Calculations on LaRhGa (#129) with DFT-PBEsol yield a bulk modulus B of 72 GPa. With DFT (r2SCAN), we obtain for the S_P defect (next to 4 Al) in GaAlPSb (#115) (site fraction 1/8) a unit-cell parameter a of 4.128 angstrom, a unit-cell edge length c of 11.52 angstrom, a ⟨d⟩ from the doped site to its 4 NNs of 2.484 angstrom and a volume change per atom of 0.213 %.